Calculated properties

Compound  Symmetry  Case  Theory  Remark  Result
PdIrGe  P4/nmm, #129  -  RPBE  -  density of electronic states g(E) within roughly 0.2 eV on either side of the Fermi level 0.668 states/eV per atom
Sr4Li4AlSn3  P3m1  -  SevenNet-l3i5 (machine-learned potential)  -  speed of sound (shear waves, polycrystal) 1.952 km s⁻¹; ΘD (elastic) 211.2 K
B2 CdCa  -  -  GGA-PBEsol  -  volume 27 Å3/atom
NbScP2Br2  Pm, #6  -  PET-OMAD-S+D3(BJ) (machine-learned potential)  -  volume 21 Å3/atom
AgZrGe(001) surface  I4/mmm, #139  7.2 Å film  GGA-PBE  -  electron work function 3.8 eV
AlBN2  P3m1, #156  under -1% of biaxial strain in the (0001) plane  DFT-LDA  -  calculated max. energy gap near EF 3.889 eV; calculated HOMO-LUMO gap 3.889 eV
bcc Fe(111) surface  Im-3m, #229  6.5 Å film  DFT-LDA  -  net spin moment 2.5 μB/atom
WMoSi4  C2/m  (100) surface, 15.7 Å film  GGA-PBEsol  doubtful: it includes the strain energy of another functional's geometry  surface energy 2.7 J m-2
CoNiGe2  Pmc21  (010) surface, 5.9 Å film  r²SCAN  -  density of electronic states g(E) within roughly 0.2 eV on either side of the Fermi level 0.387 states/eV per atom
PdCu3N  Pm-3m, #221  -  SevenNet-l3i5 (machine-learned potential)  -  volume 12 Å3/atom
TiGeSi  -  (010)-oriented film, about 8 Å thick (on the ordered crystal's own axes)  MS2  -  density of electronic states g(E) within roughly 0.2 eV on either side of the Fermi level 0.505 states/eV per atom
Zr2TiN3  P-3m1  Ta substituting for Zr, 1 in 8  PBE+rVV10L  doubtful: it includes the strain energy of another functional's geometry  substitution energy 1.6 eV